crystal	symmetry	case	theory	electrons' deformation potential [eV]
BeZnSn2As4	I-4	temperature: 300, bands: hse06, carriers: electrons, doping: 19	strained cells' levels (r²SCAN, without spin-orbit coupling)	4.9